With PBEsol0, we obtain for the Br_At defect in Ca2SbAt in R-3m (1/7 substitution) a calculated max. energy gap near EF of 2.245 eV and a calculated E_gap (HOMO-LUMO) of 2.245 eV.

With DFT (PBEsol), we obtain for the Cu2SiTe3(010) surface in Cc (slab thickness = 12.5 Å) (remark: doubtful) a WF of 4.88 eV.